In6PAs5 (C222), neutral P-on-In antisite (next to 3 As and 1 P), 24-atom cell by DFT (LDA) → mean radial shift ⟨Δr⟩ of the defect's first neighbours (negative if inward) -0.138 Å, maximum atomic displacement in the host lattice 0.192 Å
HfNbAl6 (C2/m), neutral Nb-on-Hf antisite, 48-atom cell by DFT-PBE → mean radial shift ⟨Δr⟩ of the defect's first neighbours (negative if inward) -0.022 Å, maximum atomic displacement in the host lattice 0.035 Å
Zn2SSe (P-4m2, tetragonal), V_Se^{0} center, 32-atom simulation cell, +3% equibiaxial strain parallel to (001) by DFT-PBE → mean radial shift ⟨Δr⟩ of the defect's first neighbours (negative if inward) -0.124 Å, maximum atomic displacement in the host lattice 0.739 Å
Ta2NbN3 (P-6), neutral Nb vacancy, 36-atom cell by DFT-PBE → mean radial shift ⟨Δr⟩ of the defect's first neighbours (negative if inward) 0.060 Å, maximum atomic displacement in the host lattice 0.094 Å
FeCoB2 (Pmn21, orthorhombic), V_B^{0} center (site 1 of 2), simulation box of 32 atoms by DFT-PBEsol → mean radial shift ⟨Δr⟩ of the defect's first neighbours (negative if inward) -0.021 Å, maximum atomic displacement in the host lattice 0.062 Å
NiPS3 (C2/m), neutral S-on-Ni antisite, 30-atom cell by PBE+D3(BJ) → mean radial shift ⟨Δr⟩ of the defect's first neighbours (negative if inward) 0.193 Å, maximum atomic displacement in the host lattice 0.563 Å
Hf3C2N (I4/mmm), neutral Hf vacancy (next to 5 C and 1 N), 30-atom cell by DFT-PBEsol → mean radial shift ⟨Δr⟩ of the defect's first neighbours (negative if inward) 0.088 Å, maximum atomic displacement in the host lattice 0.117 Å
FeCoF4 (Cmmm, orthorhombic), V_Co^{0} center, simulation box of 24 atoms by DFT-PBE → mean radial shift ⟨Δr⟩ of the defect's first neighbours (negative if inward) 0.184 Å, maximum atomic displacement in the host lattice 0.227 Å